HSE06@PBE predicts that an isolated sheet of orthorhombic HfNBr (Pmmn) (3 layers) has a conduction band minimum below the vacuum level of 3.45 eV.
Stillinger-Weber (force field) gives rhombohedral CdZnS₂ (R3m) a volume per atom of 22.2 Å³ per atom.
PBEsol gives a (10-10)-oriented surface of bromellite (BeO) (9.3 Å film) an ionization potential (IP) of 7.11 eV.
PBEsol gives LaCu2 (P6/mmm) an a-axis lattice constant of 4.261 Å, a c of 3.768 Å, a ρ_calc of 7.455 g cm⁻³, an average nearest-neighbor distance ⟨d_NN⟩ of 2.673 Å and a shortest interatomic distance of 2.460 Å. When it is measured, a = 4.346, c = 3.807 Å (AlB2 type, X-ray powder diffraction).